## polar orthorhombic (Pca21) Hf0.5Zr0.5O2 with uncompensated vacancies on 1.56% of the O sites, (111) film at -2% biaxial strain, one quasi-random Hf16Zr16O63 cell
r2SCAN+rVV10 results
remark: not checked against measurements
mean static relative permittivity at constant strain: 21.9
film k value (static, out-of-plane, fixed strain): 23.3
tr(ε$_{∞}$)/3: 5.10
static dielectric constant along the long a axis at fixed strain: 19.1
clamped static relative permittivity along b: 23.1
ε$_{33}$^S (static, polar axis c): 23.3

## tetragonal P42/nmc HfO$_{2}$ with Si substituting 6.25% of the cations, epitaxial constraint: polar phase (001), biaxial strain +3%, orientation of lowest energy for this phase, 1 SQS, Hf$_{30}$Si$_{2}$O$_{64}$
DFT (r2SCAN) results
remark: the same calculation in r2SCAN+rVV10 missed its lab check; the tetragonal cell is distorted, and is tetragonal only on average
mean static relative permittivity at constant strain: 18.6
zero-frequency out-of-plane permittivity, strain-clamped, with in-plane fourfold axis: 21.1
lowest principal static dielectric constant at constant strain: 14.9
intermediate principal value of the clamped static dielectric tensor: 19.4
largest eigenvalue of the static dielectric tensor at fixed strain: 21.4

## anatase TiO2 with 2 Gd for Ti and 1 O vacancy in 8 formula units, lowest arrangement found, stress-free, space group P1, the ideal anatase cell's axes a ≤ b, single domain at 0 K and fixed strain
DFT (PBEsol) results
remark: the same calculation in r2SCAN+rVV10 missed its lab check; the anatase cell is probably only metastable; the anatase cell is partly reconstructed
isotropic average of the static dielectric tensor: 22.5
static ε$_{r}$ (E ∥ a): 23.0
b-axis static dielectric constant: 20.5
static dielectric constant along c: 23.9

## P21/c HfO$_{2}$ with 6.25% of the cations replaced by Y, charge-balanced by O vacancies at 1.56% site concentration, epitaxial constraint: polar phase (111), biaxial strain +3%, orientation of lowest energy for this phase, 1 SQS, Hf$_{30}$Y$_{2}$O$_{63}$
DFT (PBEsol) results
remark: not checked against measurements
mean static relative permittivity at constant strain: 19.4
clamped static out-of-plane κ for a long axis about 55° and a 2-fold axis about 55° to the film normal, the normal lying in the obtuse angle: 19.3
tr(ε$_{∞}$)/3: 5.01
lowest principal static dielectric constant at constant strain: 16.0
intermediate principal value of the clamped static dielectric tensor: 20.0
largest eigenvalue of the static dielectric tensor at fixed strain: 22.2

## N-substituted t-phase Hf$_{0.5}$Zr$_{0.5}$O$_{2}$ (space group P42/nmc), 6.25% of anion sites N, 3.12% of O sites vacant for charge compensation, σ = 0, single SQS configuration, Hf$_{16}$Zr$_{16}$O$_{58}$N$_{4}$
DFT (r2SCAN) results
remark: the same calculation in r2SCAN+rVV10 missed its lab check; the tetragonal cell is distorted, and is tetragonal only on average; the cell is held, and may deform if free
mean static relative permittivity at constant strain: 39.2
lowest principal static dielectric constant at constant strain: 22.7
intermediate principal value of the clamped static dielectric tensor: 45.6
largest eigenvalue of the static dielectric tensor at fixed strain: 49.3

## polar orthorhombic (Pca21) HfO2 with Sr on 3.12% of the cation sites and compensating vacancies on 1.56% of the O sites, (001) film at -3% biaxial strain, one quasi-random Hf31SrO63 cell
r2SCAN+rVV10 results
remark: not checked against measurements
mean static relative permittivity at constant strain: 19.3
film k value (static, out-of-plane, fixed strain): 21.3
tr(ε$_{∞}$)/3: 4.71
static dielectric constant along the long a axis at fixed strain: 17.1
clamped static relative permittivity along b: 19.4
ε$_{33}$^S (static, polar axis c): 21.3

## HfO$_{2}$:(Gd,Nb) in the polar Pca2₁ phase, on 12.5% and 12.5% of cation sites respectively, σ = 0, single SQS configuration, Hf$_{24}$Gd$_{4}$Nb$_{4}$O$_{64}$
DFT (r2SCAN) results
mean static relative permittivity at constant strain: 25.5
static dielectric constant along the long a axis at fixed strain: 21.5
clamped static relative permittivity along b: 28.0
ε$_{33}$^S (static, polar axis c): 27.0

## Ge-doped monoclinic ZrO$_{2}$ (P21/c) with 18.8% of cation sites substituted, σ = 0, single SQS configuration, Zr$_{26}$Ge$_{6}$O$_{64}$
DFT (r2SCAN) results
remark: the monoclinic phase is strongly distorted
mean static relative permittivity at constant strain: 19.7
lowest principal static dielectric constant at constant strain: 16.1
intermediate principal value of the clamped static dielectric tensor: 19.6
largest eigenvalue of the static dielectric tensor at fixed strain: 23.6